First-principles data

| formula | symmetry | functional | remark | formation energy per atom [eV/atom] |
|---|---|---|---|---|
| WYN3 | Ama2, #40 | r²SCAN+SOC | doubtful: it includes the strain energy of another functional's geometry | -1.18 |